r2SCAN+rVV10 predicts that the Fm-3m lithium chloride (100)/Pm-3m strontium zirconate (100) interface has a work of separation of 0.856 J m-2, a shortest distance across the interface of 1.83 Å and an interface dipole barrier of 2.17 eV.
r2SCAN gives indium in contact with cadmium selenide (10-10) an energy per unit interface area of -0.113 J m-2.